Task: estimate the r2SCAN result for MnRhO4 [I41md].
Answer: modulus of elasticity in shear 112 GPa and elastic modulus 293 GPa